DFT results

1. HfZr3O8 (I-42m), +2.25% biaxial strain in the (001) plane: GLLB-SC calculated minimum direct energy gap 6.828 eV